Calculated properties

Cs2HgSiF6 (Fm-3m) by r2SCAN meta-GGA -> cell volume per atom 20.4 Å³ per atom
CaCoGe2 (Cmcm) by r2SCAN meta-GGA -> shear modulus μ 31.4 GPa, modulus of elasticity 84.3 GPa, Poisson's ratio σ 0.34, crystallographic density Dx 5.59 g/cm3, bulk modulus −V(∂P/∂V) 88.3 GPa, universal elastic anisotropy (AU) 0.71
C10H12O14Y2 (P-1) by r2SCAN+rVV10 -> valence-band hole effective mass at an angle of 10° to a 2.6 m_0, hole effective mass mh* at 14° from the b* axis 7.4 m_0
C10H4N2S6 (P-1) by r2SCAN+rVV10 -> formation energy 0.28 eV/atom
Cu2MoSe4 (P-42m) by r2SCAN+rVV10 -> shear modulus μ 17.3 GPa, modulus of elasticity 43.0 GPa, Poisson's ratio σ 0.25, crystallographic density Dx 5.40 g/cm3, bulk modulus −V(∂P/∂V) 23.6 GPa, universal elastic anisotropy (AU) 2.7
EuSbO2I (Cmcm) by r2SCAN meta-GGA -> Eu-site Vzz 5.95 ×10²¹ V/m², ηQ(Eu) 0.45, magnitude of the Eu quadrupole coupling constant 130 MHz, highest NQR transition frequency for Eu 37.6 MHz, Sb-site Vzz -25.4 ×10²¹ V/m², ηQ(Sb) 0.19
TlCuZrTe3 (P2_1/m) by r2SCAN+rVV10 -> normalized first moment of the occupied Zr 4d projected density of states about the VBM -2.88 eV, number of 5s electrons per tellurium atom in filled states 1.8, normalized first moment of the occupied Te 5s projected density of states about the VBM -11.38 eV, number of 5p electrons per tellurium atom in filled states 4.5, normalized first moment of the occupied Te 5p projected density of states about the VBM -2.88 eV
MgHg2Te3 (Cc) by r2SCAN+rVV10 -> shear modulus μ 13.1 GPa, modulus of elasticity 35.4 GPa, Poisson's ratio σ 0.36, crystallographic density Dx 6.53 g/cm3, bulk modulus −V(∂P/∂V) 41.3 GPa, universal elastic anisotropy (AU) 1.1
Li2EuGeSe2S2 (C2) by r2SCAN meta-GGA -> Se-site Vzz 32.1 ×10²¹ V/m², ηQ(Se) 0.15, S-site Vzz 14.0 ×10²¹ V/m², ηQ(S) 0.17, magnitude of the S quadrupole coupling constant 23.4 MHz, highest NQR transition frequency for S 11.8 MHz
BaCaAg4In2 (R-3m) by r2SCAN meta-GGA -> imaginary part of the interband dielectric function at 0.5 eV 80, imaginary part of the interband dielectric function at 0.75 eV 35, imaginary part of the interband dielectric function at 1 eV 17, imaginary part of the interband dielectric function at 1.25 eV 15, imaginary part of the interband dielectric function at 1.5 eV 13, imaginary part of the interband dielectric function at 2 eV 7.1
SrBi2O4 (I4_1) by r2SCAN meta-GGA -> energy offset between the first and second valence bands 0.10 eV
Ba5Sb2OSe (P4/mmm) by r2SCAN+rVV10 -> hole effective mass mh* in the (001) plane 0.25 m_0, effective hole mass along the crystallographic c axis 4.2 m_0